Calculated properties

Task: estimate the r2SCAN+rVV10 result for Ti_Al at the CSL interface between NiAl(110) and bilayer graphene (most compressed Al site substituted, 1 solute/1.04 nm², supercell of 9:20 surface cells, relative rotation 30°, strain in graphene 0.8% and -1.2%) (remark: not checked against measurements; an idealized interface, with no sites tried inside the graphene).
Answer: segregation energy from a substitutional site in bulk NiAl (negative if bound) -0.18 eV

Q: What does DFT-PBEsol give for Ni-site Ti at the commensurate NiAl(110)/TaN(0001) heterointerface, with TaN in the WC structure type and Ta-terminated (1.51 nm² of interface per solute atom, surface cell ratio 13:20, relative rotation 16.1°, residual TaN strain 1.5% / -0.6%) (remark: not checked against measurements; an idealized interface, with no sites tried inside the TaN)?
A: The segregation energy from a substitutional site in bulk NiAl (negative if bound) (most stable site) is -1.06 eV.

Task: estimate the DFT-r2SCAN result for substitutional Mo at the Ni site of the Σ5 (310)[001] symmetric tilt grain boundary in CsCl-type NiAl (Ni substitutional site, 2.0 Å off the boundary plane, 1 solute/0.78 nm²) (remark: not checked against measurements).
Answer: segregation energy from a substitutional site in bulk NiAl (negative if bound) -0.40 eV